Calculated properties

Crystal; Theory; Remark; Result
Ga2O3(0001) (corundum structure) with a Rh(111) overlayer; r²SCAN+rVV10; this method failed a lab check: a work of adhesion's change between two substrates; "work of separation 1.57 J/m²; work of adhesion (at most twice the metal's surface energy) 1.57 J/m²; contact angle 114 degrees"
Pm-3m SrMg(110) on Fd-3m HfW2(110); r²SCAN+rVV10; -; "work of separation 2.35 J/m²; shortest distance across 2.83 Å; contact potential -0.92 eV"
CoSi(110) (FeSi type) with an AgMg(110) overlayer; r²SCAN+rVV10; -; "work of separation 2.18 J/m²; work of adhesion (at most twice the metal's surface energy) 2.18 J/m²; contact angle 0 degrees; spacing 1.74 Å"
P63/mmc AuSn(10-10) on I-42d ZnSnAs2(110); r²SCAN+rVV10; this method failed a lab check: work of separation; work of separation 1.26 J/m²
Ga(010) on Li2SiO3(100) (lithium metasilicate structure); r²SCAN+rVV10; this method failed a lab check: a work of adhesion's change between two substrates; "work of separation 0.26 J/m²; work of adhesion (at most twice the metal's surface energy) 0.26 J/m²; contact angle 143 degrees"
Au(111) [Fm-3m]/Hf3Al3C5(0001) [P6_3/mmc]; r²SCAN+rVV10; -; "work of separation 3.21 J/m²; shortest distance across 2.46 Å; contact potential 2.03 eV"
P63mc MoN(11-20) on P-3m1 Sb2Te(0001); r²SCAN+rVV10; -; "work of separation 1.60 J/m²; shortest distance across 2.73 Å; contact potential -0.29 eV"
BaBiO3(111) [C2/m]/SnTe(110) [Fm-3m]; r²SCAN+rVV10; -; "work of separation 1.37 J/m²; shortest distance across 2.03 Å; interface dipole -0.03 eV"